DFT results

When F in place of one Si atom 5.0 Å below the Ni/Si-terminated NiSi(010) surface (axes b < a < c) is calculated with rev-vdW-DF2 (remark: this method missed its lab check on pure metals), the substitution energy (F taken from gaseous HF minus ½ H2, Si returned to solid Si) is 2.71 eV.
We ran rev-vdW-DF2 on O in place of one Rh atom in the top plane of the Rh(110) surface (O relaxes off the site) (remark: this method missed its lab check on pure metals) and found that its substitution energy (O taken from gaseous H2O minus H2, Rh returned to solid Rh) is 1.12 eV and its segregation energy (from the like site 5.2 Å deep, negative if this site is favored) is -2.35 eV.
When Ge substituting for one Pd atom in the first layer of the Pd(100) surface is calculated with BEEF-vdW on rescaled rev-vdW-DF2 geometries (remark: the same calculation in rev-vdW-DF2 missed its lab check on pure metals), the substitution energy (Ge taken from solid Ge, Pd returned to solid Pd) is -1.86 eV and the segregation energy (from the like site 3.9 Å deep, negative if this site is favored) is -0.22 eV.
We ran RPBE on rescaled rev-vdW-DF2 geometries on Ta_Al in Al3Ta(110) (Al termination, depth 4.0 Å) (remark: the same calculation in rev-vdW-DF2 missed its lab check on pure metals) and found that its substitution energy (Ta taken from solid Ta, Al returned to solid Al) is 0.86 eV.
We ran BEEF-vdW on rescaled rev-vdW-DF2 geometries on the Al_Ti defect 3.8 Å beneath the Si/Ti-terminated (0001) surface of Ti5Si3 (remark: the same calculation in rev-vdW-DF2 missed its lab check on pure metals; not fully relaxed) and found that its substitution energy (Al taken from solid Al, Ti returned to solid Ti) is 1.02 eV.
We ran r2SCAN+rVV10 on rescaled rev-vdW-DF2 geometries on S in place of one Al atom in the top plane of the Al-terminated θ-CuAl2(001) surface (remark: the same calculation in rev-vdW-DF2 missed its lab check on pure metals; metastable, as the impurity lies lower away from the site) and found that its substitution energy (S taken from gaseous H2S minus H2, Al returned to solid Al) is -0.49 eV and its segregation energy (from the like site 4.7 Å deep, negative if this site is favored) is -1.20 eV.
We ran BEEF-vdW on rescaled rev-vdW-DF2 geometries on Ge filling a single Rh vacancy 0.5 Å beneath the MnP-type RhSi(011) surface with Si termination (axes b < a < c, Ge relaxes off the site) (remark: the same calculation in rev-vdW-DF2 missed its lab check on pure metals; metastable, as the impurity lies lower away from the site) and found that its substitution energy (Ge taken from solid Ge, Rh returned to solid Rh) is 1.69 eV.
When a single bromine atom substituted into the iridium lattice 1.8 Å beneath the (100) face (Br relaxes off the site) is calculated with BEEF-vdW on rescaled rev-vdW-DF2 geometries (remark: the same calculation in rev-vdW-DF2 missed its lab check on pure metals; the real surface reconstructs, unlike this one; metastable, as the impurity lies over 1 eV lower away from the site), the substitution energy (Br taken from gaseous HBr minus ½ H2, Ir returned to solid Ir) is 4.05 eV and the segregation energy (from the like site 3.8 Å deep, negative if this site is favored) is -0.87 eV.
When Ag replacing one Si atom in the outermost atomic layer of the Si-terminated (112) surface of tetragonal MoSi2 is calculated with RPBE on rescaled rev-vdW-DF2 geometries (remark: the same calculation in rev-vdW-DF2 missed its lab check on pure metals), the substitution energy (Ag taken from solid Ag, Si returned to solid Si) is 0.54 eV and the segregation energy (from the like site 4.4 Å deep, negative if this site is favored) is -2.52 eV.
When Ge-for-Ta substitution in amorphous Ru50Ta50 (mean over sites) is calculated with r2SCAN (remark: not checked against measurements; a learned potential made the glass; only 2 sites gave a value), the substitution energy (against bulk Ge and bulk Ta) is 0.25 eV.
We ran BEEF-vdW on rescaled rev-vdW-DF2 geometries on a single ruthenium atom substituted into the copper lattice 1.8 Å beneath the (100) face (remark: the same calculation in rev-vdW-DF2 missed its lab check on pure metals) and found that its substitution energy (Ru taken from solid Ru, Cu returned to solid Cu) is 0.99 eV and its segregation energy (from the like site 5.4 Å deep, negative if this site is favored) is 0.08 eV.
When Mn in place of one Mo atom in the top plane of the stepped Mo(321) surface is calculated with r2SCAN+rVV10 on rescaled rev-vdW-DF2 geometries (remark: the same calculation in rev-vdW-DF2 missed its lab check on pure metals), the substitution energy (Mn taken from a free Mn atom, Mo returned to solid Mo) is -3.87 eV.
When one Cl atom filling a single Al vacancy 2.1 Å beneath the Al/Ru-terminated (110) facet of RuAl is calculated with rev-vdW-DF2 (remark: this method missed its lab check on pure metals), the substitution energy (Cl taken from gaseous HCl minus ½ H2, Al returned to solid Al) is 4.54 eV and the segregation energy (from the like site 4.2 Å deep, negative if this site is favored) is -0.17 eV.
We ran RPBE on rescaled rev-vdW-DF2 geometries on Cu in place of one Si atom in the top plane of the Si-terminated TaSi2(10-12) surface (remark: the same calculation in rev-vdW-DF2 missed its lab check on pure metals; metastable, as a structure with a displaced host atom lies lower) and found that its substitution energy (Cu taken from solid Cu, Si returned to solid Si) is 1.58 eV and its segregation energy (from the like site 4.2 Å deep, negative if this site is favored) is 0.32 eV.
We ran r2SCAN+rVV10 on rescaled rev-vdW-DF2 geometries on a single iodine atom substituted into the niobium lattice 2.2 Å beneath the (110) face (remark: the same calculation in rev-vdW-DF2 missed its lab check on pure metals) and found that its substitution energy (I taken from gaseous HI minus ½ H2, Nb returned to solid Nb) is 1.52 eV and its segregation energy (from the like site 4.6 Å deep, negative if this site is favored) is 0.65 eV.
When As in place of one Ru atom 2.3 Å below the stepped Ru(10-15) surface is calculated with rev-vdW-DF2 (remark: this method missed its lab check on pure metals), the substitution energy (As taken from gaseous AsH3 minus 3/2 H2, Ru returned to solid Ru) is -0.35 eV and the segregation energy (from the like site 3.9 Å deep, negative if this site is favored) is -0.35 eV.